Task: estimate the GGA-PBEsol result for BaCaF2 (R-3m).
Answer: V/N 25.5 Å³/atom

Task: estimate the r2SCAN+rVV10 result for a rhodium substitutional on germanium (Rh_Ge) in quartz-type GeO2 (16.7% Rh doping).
Answer: total magnetic moment per cell 1 Bohr magnetons and largest local spin magnetic moment μ_spin 0.554 Bohr magnetons

Task: estimate the HSE result for the (10-10) surface of GdPdAl (P-62m) (18.5 Å film).
Answer: net spin moment 2.48 μB per atom

Q: What does HSE give for a neutral O vacancy in RaCoO6At (P312) (27-atom cell) (remark: doubtful)?
A: The calculated largest energy gap near the Fermi level is 1.516 eV.